formula; space group; system; theory; remark; me* [m₀]; expt.
trigonal HgZnS2; No. 156; -; r2SCAN; -; 0.11; -
GaPO4; Pnma; on the lattice of InPO4; LDA; -; 0.41; -
tetragonal Cs2SrV4O12; No. 123; -; GLLB-SC; -; 3.18; -
tetragonal WO3; No. 113; -; r2SCAN; doubtful; 0.38; WO3 (P21/c): electron mass = 0.9 m_e (298 K, approximate value)
rhombohedral MnZrO3; No. 161; under biaxial strain of -3% in the (0001) plane, other dimensions fixed; r2SCAN; doubtful; 1.89; -
Cs2VPbCl6; Fm-3m; -; revPBE; -; 0.69; -
tetragonal BaSrHf2O6; No. 123; 5 GPa; revPBE; -; 0.47; -
monoclinic La2Lu2N3F3; No. 6; -; PBEsol; -; 0.73; -
RbFeBr4; P4/mmm; -; PBEsol; doubtful: the gap is so narrow that the bands may be inverted; 2.11; -
monoclinic LuTaO4; No. 13; -; PBE; doubtful; 1.58; -
W3MoS8; Imm2; -2% biaxial strain in the (010) plane; GFN1-xTB (tight binding); doubtful; 1.09; -
BaSrW2O8; I-4; -; PBEsol; doubtful; 1.95; -